formula, space group, case, method, remark, result
SrNiGa6, P4/mmm, -, r2SCAN, without LO-TO splitting, top optical phonon 247 cm-1
AuCl3 (gold trichloride), P21/c, under biaxial strain of +2% in the (001) plane, HSE06@PBE, -, theoretical smallest direct gap 2.593 eV
PtNb2Se6, C2/m, +0.8% biaxial strain in the (010) plane, r2SCAN+D3(BJ), -, lattice constant a 12.64 Å; lattice constant b 3.375 Å; lattice constant c 10.51 Å; density 7.078 g/cm³; mean distance to the nearest neighbour 2.528 Å; shortest distance from Se to its first shell of neighbours 2.453 Å
C12H12CrO6, R3, -, HSE06+D3(BJ), without LO-TO splitting, top optical phonon 3402 cm-1